{"formula": "Pd5SnP", "sg": "P4/mmm", "case": "In substituting for Sn, 1 in 4", "xc": "r²SCAN+SOC", "substitution energy [eV]": -0.43}
{"formula": "trigonal As2LaMg2", "sg": "P-3m1, trigonal", "xc": "PBEsol", "remark": "without LO-TO splitting", "maximum zone-center phonon frequency (no LO-TO splitting) [cm^-1]": 274}